formula, system, theory, remark, Hf 4f7/2 binding energy shift relative to the substrate peak [eV]
monoclinic HfO2 (-111) surface after fluorination (18.3 × 10¹⁴ F atoms/cm²), "surface Hf atom (bonded to 4 F and 4 O; 2.2 Å below the adsorbate-free surface's top heavy atom; one of 2 alike) beside intact adsorbed benzotriazole, adsorbate coverage of 0.76 per nm²", PBEsol ΔSCF on r2SCAN+rVV10 geometries, "its lab check passed, but had no case like this; the surface is metastable, as it has a lower form; a bond of the surface opens; less sure for a transition metal in a compound", 0.84